Calculated properties

PBEsol ΔSCF on r²SCAN geometries run on HfZrO4 [Pc], Ti on Hf's site next to Y on Hf's site, polar orthorhombic phase, Hf and Zr in alternate (001) planes, charge -1, atom: Y with 7 O at 2.15 to 2.36 Å, part of the defect (remark: such values missed their lab check, which had only other elements) finished: core-level Y 3d binding-energy shift (relative to Y on Hf's site at charge -1) = 0.12 eV